First-principles data

1. Zr4In2CP in P-3m1: r²SCAN (remark: metallic, and in good metals electrons carry most of the heat) bulk/shear modulus ratio 1.62, v$_{l}$ 5.59 km/s, speed of sound (transverse waves) 3.25 km/s, mean sound speed 3.61 km/s, T$_{Debye}$ 397 K, κ$_{min}$ 0.92 W m-1 K-1
2. Zr$_{2}$N$_{2}$Se in P$\bar{3}$m1: r²SCAN bulk/shear modulus ratio 1.90, v$_{l}$ 6.57 km/s, speed of sound (transverse waves) 3.65 km/s, mean sound speed 4.07 km/s, T$_{Debye}$ 487 K, κ$_{min}$ 1.2 W m-1 K-1
3. Cu6Hg3Sb4S12 in R3: r²SCAN bulk/shear modulus ratio 2.43, v$_{l}$ 4.00 km/s, speed of sound (transverse waves) 2.06 km/s, mean sound speed 2.31 km/s, T$_{Debye}$ 246 K, κ$_{min}$ 0.58 W m-1 K-1
4. ZrInBa$_{2}$O$_{6}$ in Fm$\bar{3}$m: r²SCAN (remark: metallic, and in good metals electrons carry most of the heat) bulk/shear modulus ratio 1.92, v$_{l}$ 5.90 km/s, speed of sound (transverse waves) 3.27 km/s, mean sound speed 3.65 km/s, T$_{Debye}$ 439 K, κ$_{min}$ 1.1 W m-1 K-1
5. Pd$_{4}$La$_{2}$GeAs$_{3}$ in P$\bar{4}$m2: r²SCAN (remark: metallic, and in good metals electrons carry most of the heat) bulk/shear modulus ratio 3.21, v$_{l}$ 4.42 km/s, speed of sound (transverse waves) 2.07 km/s, mean sound speed 2.33 km/s, T$_{Debye}$ 258 K, κ$_{min}$ 0.66 W m-1 K-1
6. Sr$_{3}$SiO$_{5}$ in I4/mcm: r²SCAN bulk/shear modulus ratio 1.68, v$_{l}$ 5.95 km/s, speed of sound (transverse waves) 3.43 km/s, mean sound speed 3.81 km/s, T$_{Debye}$ 468 K, κ$_{min}$ 1.2 W m-1 K-1
7. TiNb(PO4)3 in R3c: r²SCAN bulk/shear modulus ratio 2.15, v$_{l}$ 7.27 km/s, speed of sound (transverse waves) 3.89 km/s, mean sound speed 4.35 km/s, T$_{Debye}$ 538 K, κ$_{min}$ 1.4 W m-1 K-1
8. Zn$_{2}$Ca$_{2}$Ba in Cmmm: r²SCAN (remark: metallic, and in good metals electrons carry most of the heat) bulk/shear modulus ratio 1.93, v$_{l}$ 3.29 km/s, speed of sound (transverse waves) 1.82 km/s, mean sound speed 2.03 km/s, T$_{Debye}$ 187 K, κ$_{min}$ 0.37 W m-1 K-1
9. NiTi2O2(PO4)2 in P21/c: r2SCAN+U bulk/shear modulus ratio 1.85, v$_{l}$ 7.46 km/s, speed of sound (transverse waves) 4.18 km/s, mean sound speed 4.66 km/s, T$_{Debye}$ 614 K, κ$_{min}$ 1.7 W m-1 K-1
10. Rh$_{2}$MnTi in P4/mmm: r²SCAN (remark: metallic, and in good metals electrons carry most of the heat) bulk/shear modulus ratio 2.28, v$_{l}$ 5.83 km/s, speed of sound (transverse waves) 3.07 km/s, mean sound speed 3.43 km/s, T$_{Debye}$ 419 K, κ$_{min}$ 1.1 W m-1 K-1
11. C17H14O3 in Cmc21: r2SCAN+rVV10 bulk/shear modulus ratio 2.18, v$_{l}$ 3.66 km/s, speed of sound (transverse waves) 1.95 km/s, mean sound speed 2.18 km/s, T$_{Debye}$ 314 K, κ$_{min}$ 0.98 W m-1 K-1
12. Ti5CoZn4 in P4/mmm: r²SCAN (remark: metallic, and in good metals electrons carry most of the heat) bulk/shear modulus ratio 2.25, v$_{l}$ 5.60 km/s, speed of sound (transverse waves) 2.96 km/s, mean sound speed 3.31 km/s, T$_{Debye}$ 399 K, κ$_{min}$ 1.1 W m-1 K-1